First-principles data

1. AlSb (F-43m, no. 216), PKA on the Sb sublattice, single 13.1 eV recoil event, 4 Al nearest neighbours, 144-atom supercell at 0 K, initial velocity ~3° from [100] and 52° from the vector to one of those neighbours, aimed to miss the Al atom 4.7 Å ahead by 2.0 Å: r²SCAN (remark: not checked against measurements) stored energy of the relaxed damage 7.42 eV
2. BN (F-43m), Mg on B's site next to a vacancy of N, in its lowest form at each charge: DD-r2SCAN (remark: not checked against measurements) lowest diagonal component of the elastic dipole tensor in its principal axes, for charge state -1 and a Fermi level at the valence band edge (positive if it swells the crystal) 8.8 eV, P_2 (principal elastic dipole components ordered P_1 ≤ P_2 ≤ P_3, positive = expansive), q = -1, E_F = E_VBM 9.1 eV, most positive principal value of the elastic dipole tensor for charge state -1, Fermi level pinned at the VBM (positive for an expansive defect) 29.0 eV
3. reactant-side complex (gas-phase ligand exchange, SiH2(OCH3)2 + AlH3 → SiH3OCH3 + AlH2(CH3O)), spin singlet: r2SCAN-D4//ωB97X-D3(BJ) (remark: not checked against measurements) 298 K enthalpy referenced to the isolated reactants -95.1 kJ/mol
4. rutile SnO2, Ta-Zn pair (Ta_Sn–Zn_Sn), charge +1, spin 1, about C1 symmetry, nucleus: Ta with 6 O at 1.86 to 2.09 Å, part of the defect, 4.9 Å from the atom with the most spin: DD-PBE0 on HSE06 geometries (remark: transition-metal guests' couplings missed their lab check; the isotropic part lacks core polarization) dipolar hyperfine coupling constant of ¹⁸¹Ta (T in A∥ = a_iso + 2T) -0.07 MHz
5. bare (10-10)-oriented GaN surface, ordered monolayer of the thiol C7H8S (R-SH → RS* + H*, R = benzyl, H* on a surface anion), surface density 4.06 molecules per nm², 2 in each cell: rev-vdW-DF2 (remark: this kind of calculation missed its lab check) monolayer thickness (top atom of the uncoated surface to top atom of the molecules, excluding H) 6.5 Å
6. aqueous [Pb(C5H7O2)(OH)], distorted trigonal pyramidal, singlet, ligand bound by 2 carbonyl O; ligand, in any protonation state: acetylacetonate: ωB97M-V/SMD//B3LYP-D4 with no outer waters Pb IAO atomic charge 1.26 e, intrinsic atomic orbital charge on the acetylacetonate ligand -0.59 e, IAO charge on the hydroxide ligand -0.67 e, IAO charge on the most positive H 0.363 e
7. beta-Ga2O3 (C2/m, no. 12), Ga-site As (As_Ga), at the Ga site with 6 O neighbors (average distance 2.00 Å), spin moment 1 μB in the +1 charge state and 0 μB in the 0 charge state, with the +1 charge state in a metastable structure: r²SCAN (remark: one charge is never the lowest (negative U); from an extrapolated curve; such barriers missed their lab check, and real ones can be far lower) electron capture barrier E_b (classical, CCD, initial charge state q = +1) 0.00 eV
8. oxygen in-diffusion at the N-terminated ε-TaN(10-11) surface, O_ads → O_sub for the weakest-bound of 4 adatoms per cell (4.8 atoms nm⁻²), minimum-energy sites, subsurface site taken within the first 2.15 Å, coadsorbates staying on the surface: RPBE + harmonic transition-state theory on rescaled rev-vdW-DF2 geometries and vibrations (remark: not checked against measurements; the saddle leads to a state with a displaced host atom; the saddle leads to a state with another adatom moved) common logarithm of the first-order rate constant (s⁻¹) at 200 °C -17.6, common logarithm of the first-order rate constant (s⁻¹) at 300 °C -12.3, common logarithm of the first-order rate constant (s⁻¹) at 400 °C -8.5
9. α-cristobalite SiO2(101) surface with 4.9 single silanol groups per nm², band of the O-H stretch of hydrogen-bonded OH bonded to Si (2 modes per cell) at the reacting site before the step Hf-O-H* + TiCl4 → Hf-O-TiCl3* + HCl (earlier: HfCl4 binds at O-H and loses Cl as HCl, then H2O replaces the grafted group's Cl with OH, releasing HCl (three times)), 1.6 nm² surface cell: r2SCAN+rVV10 avg. bond length (stretching bonds) 0.983 Å, Cartesian spring constant between the bonded atoms along the internuclear axis 39.5 eV/Å², d(H···O) 1.77 Å
10. gaseous PtO2, name: platinum dioxide: CCSD(T)//ωB97X-D3(BJ) (remark: not checked against measurements; this method's vertical and adiabatic electronic energies are in an impossible order, so at least one is poor) vertical ionization potential 11.96 eV
11. β-Si3N4(10-10) with NH2 and NH coverages of 4.5 and 4.5 nm⁻², band of the Si-N stretch of NH2 bonded to Si (2 modes per cell) at the reacting site after the step N-H* + HfCl4 → N-HfCl3* + HCl, 1.3 nm² surface cell: GGA-PBEsol (remark: not checked against measurements; the product may have lower forms; rough, from few k-points) per-cell infrared absorption intensity summed over x and y in the surface plane 12 km/mol
12. a-Ta2O5 with OH coverage of 4.7 nm⁻², surface O atom (bonded to 2 Ta; 1.9 Å below the adsorbate-free surface's top heavy atom) beside the adsorbed product of the step O-Ti(NMe2)3* + H2O → O-Ti(NMe2)2(OH)* + HNMe2 (earlier: Ti(NMe2)4 binds at O-H and loses NMe2 as HNMe2), adsorption density 0.79 nm⁻²: r2SCAN ΔSCF on r2SCAN+rVV10 geometries (remark: its lab check passed, but had no case like this; one small patch, and a learned potential made the glass; the surface is metastable, as it has a lower form; the product may have lower forms) O 1s binding energy (referenced to the vacuum level of the adsorbate-free surface, calibrated to one measured line) 534.96 eV, ΔE_B(O 1s) relative to the substrate line -0.27 eV, O 1s BE shift from the substrate line (initial-state part only) -0.26 eV, core-hole screening contribution to the O 1s BE shift relative to the substrate signal -0.01 eV
13. O vacancy with added N near the amorphous SiO2/amorphous InGaZnO4 interface, within non-crystalline SiO2, 5.6 Å from interface no. 1: HSE (remark: one site in one model; shallow levels aren't counted; the passivant doesn't stay bonded at the defect; includes a wider rearrangement of the stack; a more oxidized form may be more stable; a charge that is stable in HSE06 wasn't tried in r2SCAN; its depth differs with its charge) thermodynamically stable charge state with E_F at the valence band maximum of amorphous InGaZnO4 5 e, q at E_F = E_CBM of amorphous InGaZnO4 0.00 e
14. outward diffusion of N at the Mo(111) surface, the most weakly bound atom of an adsorbed layer of 9.7 N atoms/nm² (5 per cell), with the others left on the surface, from its most stable site 2.15 to 4.3 Å deep to that up to 2.15 Å deep: BEEF-vdW + harmonic transition-state theory on rescaled rev-vdW-DF2 geometries and vibrations (remark: not checked against measurements; the layer reconstructs the surface, and other reconstructions may be lower; a whole plane shifted sideways, so it may depend on the slab's size; the saddle leads to a state with another adatom moved) common logarithm of the first-order rate constant (s⁻¹) at 200 °C 3.7, common logarithm of the first-order rate constant (s⁻¹) at 300 °C 5.4, common logarithm of the first-order rate constant (s⁻¹) at 400 °C 6.5
15. InGaZnO4 (P2/m), Sn on Ga's site next to a vacancy of Ga, with its cations ordered, net spin 1 μB at charge -1 and 0 μB at charge -2: HISS + one-dimensional multiphonon theory with HSE06 coupling (remark: one charge is never the lowest (negative U); such values missed their lab check badly, and real capture can be far faster) electron capture cross-section σ_n at room temperature via direct multiphonon emission, defect charge q = -1 before capture 3.1e-19 cm²
16. WSi2 (I4/mmm, no. 139), vacancy-mediated Bi diffusion, occupying the Si lattice site, associated with a missing Si atom: RPBE on r2SCAN geometries (remark: not checked against measurements; activation energies built on it missed their lab check) in-plane migration barrier, (001) plane 1.07 eV, upper-bound activation energy for migration in three dimensions 1.94 eV, energy of the highest solute–vacancy exchange transition state above the lowest-energy solute–vacancy pair 0.46 eV